Calculated properties

| compound | space group | case | functional | remark | result |
|---|---|---|---|---|---|
| Ti2PdSi2 | #127 | neutral Ti vacancy (V(Ti)), relative to the pure elements, supercell of 30 atoms | PBEsol | - | energy of formation 2.8 eV |
| Na2AgTlF6 | #146 | neutral Na vacancy (V(Na)) (site 2 of 2), 30 atoms per supercell | r²SCAN+D3(BJ)-ATM | - | net μ_spin per cell 1 μ_B; maximum site-projected spin moment 0.461 μ_B |
| Ti3CoAl8 | #10 | - | r²SCAN | - | lattice parameter along the a axis 5.540 Å; b 3.904 Å; lattice parameter c 8.654 Å |
| Sr2MgIr3Sb4 | #115 | neutral Sb antisite on the Ir site (Sb(Ir)) (4-fold site), relative to the pure elements, supercell of 30 atoms | r²SCAN | - | energy of formation 0.2 eV |
| Mg3Ir2PdIn3 | #189 | (10-10) surface plane, 13.3 Å thick | PBEsol | - | surface energy γ 1.4 J/m2 |
| tetragonal yttrium dicarbide | - | W incorporated on the Y sublattice (W(Y)), 1 out of 16 | r²SCAN+SOC | - | density of electronic states g(E) within roughly 0.4 eV on either side of the Fermi level 0.246 states/eV per atom |
| FeNb2S6 | C2/m | sheet, 1 layer | PBEsol | - | density of electronic states g(E) within roughly 0.2 eV on either side of the Fermi level 0.294 states/eV per atom; spin polarization near EF -48.47 %; maximum site-projected spin moment 2.392 μ_B |
| Cu2SiS2Se | Imm2 | - | vdW-DF-cx | doubtful | hole conductivity effective mass (directional harmonic mean) 1.120 mₑ |